Simulation summary

rhombohedral perovskite lanthanum aluminate, pair made of a substitutional strontium impurity at the lanthanum site and interstitial hydrogen (Sr_{La}–H_{i}), most stable geometry for each charge state by hybrid DFT (HSE06) (remark: rough, as the host's stress is far from linear; the pair may not be bound; not checked against measurements) → change in formation energy at a hydrostatic volume change of -1.5% (charge -2, Fermi level at the valence band top) 131 meV, change in formation energy at a hydrostatic volume change of +1.5% (charge -2, Fermi level at the valence band top) -132 meV, change in formation energy at -1% strain under uniaxial stress along [100] in the most favourable orientation (charge -2, Fermi level at the valence band top) -198 meV
gallium phosphide (GaP), pair made of a substitutional cadmium impurity at the gallium site and a gallium vacancy defect (Cd_{Ga}–Vac_{Ga}), most stable geometry for each charge state by hybrid DFT (HSE06) (remark: the pair may not be bound; not checked against measurements) → change in formation energy at a hydrostatic volume change of -1.5% (charge -3, Fermi level at the valence band top) -47 meV, change in formation energy at a hydrostatic volume change of +1.5% (charge -3, Fermi level at the valence band top) 8 meV, change in formation energy at -2% biaxial strain in the (001) plane in the most favourable orientation (charge -3, Fermi level at the valence band top) -489 meV, change in formation energy at +2% biaxial strain in the (001) plane in the most favourable orientation (charge -3, Fermi level at the valence band top) -481 meV, change in formation energy at -1% strain under uniaxial stress along [110] in the most favourable orientation (charge -3, Fermi level at the valence band top) -285 meV, change in formation energy at +1% strain under uniaxial stress along [110] in the most favourable orientation (charge -3, Fermi level at the valence band top) -122 meV
aluminum arsenide (AlAs), pair made of a substitutional beryllium impurity at the aluminum site and a substitutional oxygen impurity at the arsenic site (Be_{Al}–O_{As}), most stable geometry for each charge state by hybrid DFT (HSE06) (remark: not checked against measurements) → change in formation energy at a hydrostatic volume change of -1.5% (charge 0) -218 meV, change in formation energy at a hydrostatic volume change of +1.5% (charge 0) 206 meV, change in formation energy at -2% biaxial strain in the (001) plane in the most favourable orientation (charge 0) -324 meV, change in formation energy at +2% biaxial strain in the (001) plane in the most favourable orientation (charge 0) 273 meV, change in formation energy at -1% strain under uniaxial stress along [110] in the most favourable orientation (charge 0) -124 meV, change in formation energy at +1% strain under uniaxial stress along [110] in the most favourable orientation (charge 0) 19 meV
aluminum nitride (AlN), pair made of a substitutional carbon impurity at the nitrogen site and a substitutional gallium impurity at the aluminum site (C_{N}–Ga_{Al}), most stable geometry for each charge state by hybrid DFT (HSE06) (remark: not checked against measurements) → change in formation energy at a hydrostatic volume change of -1.5% (charge +1, Fermi level at the valence band top) 127 meV, change in formation energy at a hydrostatic volume change of +1.5% (charge +1, Fermi level at the valence band top) -125 meV, change in formation energy at +2% biaxial strain in the (001) plane (charge +1, Fermi level at the valence band top) -119 meV, change in formation energy at -1% strain under uniaxial stress along [100] in the most favourable orientation (charge +1, Fermi level at the valence band top) -28 meV, change in formation energy at +1% strain under uniaxial stress along [100] in the most favourable orientation (charge +1, Fermi level at the valence band top) -54 meV
o-hafnium oxide (Pca2_1), pair made of a substitutional tantalum impurity at the hafnium site and a substitutional yttrium impurity at the hafnium site (Ta_{Hf}–Y_{Hf}), most stable geometry for each charge state by hybrid DFT (HSE06) (remark: the supercell may bias an open shell's anisotropy; not checked against measurements) → change in formation energy at a hydrostatic volume change of -1.5% (charge +1, Fermi level at the valence band top) 82 meV, change in formation energy at a hydrostatic volume change of +1.5% (charge +1, Fermi level at the valence band top) -90 meV, change in formation energy at -2% biaxial strain in the (001) plane (charge +1, Fermi level at the valence band top) 125 meV, change in formation energy at +2% biaxial strain in the (001) plane (charge +1, Fermi level at the valence band top) -152 meV, change in formation energy at -1% strain under uniaxial stress along [100] (charge +1, Fermi level at the valence band top) -1 meV, change in formation energy at +1% strain under uniaxial stress along [100] (charge +1, Fermi level at the valence band top) -10 meV
θ-Al2O3 (C2/m), Si on Al's site next to Si on Al's site, in its lowest form at each charge by hybrid DFT (HSE06) (remark: the pair may not be bound; not checked against measurements) → change in formation energy at a hydrostatic volume change of -1.5% (charge +2, Fermi level at the valence band top) -58 meV, change in formation energy at a hydrostatic volume change of +1.5% (charge +2, Fermi level at the valence band top) 52 meV, change in formation energy at -2% biaxial strain in the (001) plane (charge +2, Fermi level at the valence band top) -55 meV, change in formation energy at +2% biaxial strain in the (001) plane (charge +2, Fermi level at the valence band top) 42 meV, change in formation energy at -1% strain under uniaxial stress along [100] (charge +2, Fermi level at the valence band top) 11 meV, change in formation energy at +1% strain under uniaxial stress along [100] (charge +2, Fermi level at the valence band top) -16 meV
indium phosphide (InP), pair made of a substitutional oxygen impurity at the phosphorus site and a substitutional tin impurity at the indium site (O_{P}–Sn_{In}), most stable geometry for each charge state by hybrid DFT (HSE06) → change in formation energy at a hydrostatic volume change of -1.5% (charge 0) -106 meV, change in formation energy at a hydrostatic volume change of +1.5% (charge 0) 98 meV, change in formation energy at -2% biaxial strain in the (001) plane in the most favourable orientation (charge 0) -168 meV, change in formation energy at +2% biaxial strain in the (001) plane in the most favourable orientation (charge 0) 100 meV, change in formation energy at -1% strain under uniaxial stress along [110] in the most favourable orientation (charge 0) -78 meV, change in formation energy at +1% strain under uniaxial stress along [110] in the most favourable orientation (charge 0) -19 meV
β-Ga2O3 (C2/m), F on O's site next to Fe on Ga's site, in its lowest form at each charge by hybrid DFT (HSE06) (remark: the supercell may bias an open shell's anisotropy; not checked against measurements) → change in formation energy at a hydrostatic volume change of -1.5% (charge +1, Fermi level at the valence band top) 54 meV, change in formation energy at a hydrostatic volume change of +1.5% (charge +1, Fermi level at the valence band top) -56 meV, change in formation energy at -2% biaxial strain in the (001) plane (charge +1, Fermi level at the valence band top) 83 meV, change in formation energy at +2% biaxial strain in the (001) plane (charge +1, Fermi level at the valence band top) -1 meV, change in formation energy at -1% strain under uniaxial stress along [100] (charge +1, Fermi level at the valence band top) -6 meV, change in formation energy at +1% strain under uniaxial stress along [100] (charge +1, Fermi level at the valence band top) 7 meV
4H-silicon carbide (P6_3mc), pair made of silicon on the carbon site and a carbon vacancy defect (Si_{C}–Vac_{C}), most stable geometry for each charge state by hybrid DFT (HSE06) (remark: not checked against measurements) → change in formation energy at a hydrostatic volume change of -1.5% (charge 0) 266 meV, change in formation energy at a hydrostatic volume change of +1.5% (charge 0) -270 meV, change in formation energy at -2% biaxial strain in the (001) plane (charge 0) 658 meV, change in formation energy at +2% biaxial strain in the (001) plane (charge 0) -765 meV, change in formation energy at -1% strain under uniaxial stress along [100] in the most favourable orientation (charge 0) -12 meV, change in formation energy at +1% strain under uniaxial stress along [100] in the most favourable orientation (charge 0) -219 meV
MgO (Fm-3m), Ga on Mg's site next to a vacancy of O, in its lowest form at each charge by hybrid DFT (HSE06) (remark: not checked against measurements) → change in formation energy at a hydrostatic volume change of -1.5% (charge +1, Fermi level at the valence band top) 17 meV, change in formation energy at a hydrostatic volume change of +1.5% (charge +1, Fermi level at the valence band top) -21 meV, change in formation energy at -2% biaxial strain in the (001) plane in the most favourable orientation (charge +1, Fermi level at the valence band top) 26 meV, change in formation energy at +2% biaxial strain in the (001) plane in the most favourable orientation (charge +1, Fermi level at the valence band top) -110 meV, change in formation energy at -1% strain under uniaxial stress along [110] in the most favourable orientation (charge +1, Fermi level at the valence band top) 29 meV, change in formation energy at +1% strain under uniaxial stress along [110] in the most favourable orientation (charge +1, Fermi level at the valence band top) 16 meV
baddeleyite (zirconia), pair made of a substitutional chlorine impurity at the oxygen site and a substitutional silicon impurity at the zirconium site (Cl_{O}–Si_{Zr}), most stable geometry for each charge state by hybrid DFT (HSE06) (remark: not checked against measurements) → change in formation energy at a hydrostatic volume change of -1.5% (charge +1, Fermi level at the valence band top) 65 meV, change in formation energy at a hydrostatic volume change of +1.5% (charge +1, Fermi level at the valence band top) -86 meV, change in formation energy at -2% biaxial strain in the (001) plane (charge +1, Fermi level at the valence band top) -471 meV, change in formation energy at +2% biaxial strain in the (001) plane (charge +1, Fermi level at the valence band top) 169 meV, change in formation energy at -1% strain under uniaxial stress along [100] (charge +1, Fermi level at the valence band top) -33 meV, change in formation energy at +1% strain under uniaxial stress along [100] (charge +1, Fermi level at the valence band top) 35 meV
zinc-blende SiGe (F-43m), Sn on Ge's site next to a vacancy of Si, an ordered alloy, in its lowest form at each charge by hybrid DFT (HSE06) (remark: the spin is unsure; not checked against measurements) → change in formation energy at a hydrostatic volume change of -1.5% (charge 0) -90 meV, change in formation energy at a hydrostatic volume change of +1.5% (charge 0) 69 meV, change in formation energy at -2% biaxial strain in the (001) plane in the most favourable orientation (charge 0) -227 meV, change in formation energy at +2% biaxial strain in the (001) plane in the most favourable orientation (charge 0) 37 meV, change in formation energy at -1% strain under uniaxial stress along [110] in the most favourable orientation (charge 0) -104 meV, change in formation energy at +1% strain under uniaxial stress along [110] in the most favourable orientation (charge 0) -28 meV